- WF₅⁺ + OH⁻ channel in the electron-impact ion-pair dissociation of gas-phase WF₅(OH): B2GP-PLYP-D3(BJ)//ωB97X-D3(BJ) (remark: not checked against measurements) thermodynamic threshold (T = 0 K) 11.45 eV
- the reaction PF3* → PF2* + F* on Al/Ni-terminated NiAl(110): RPBE//rev-vdW-DF2 (remark: not checked against measurements) reaction energy at infinite separation of the adsorbed species -0.08 eV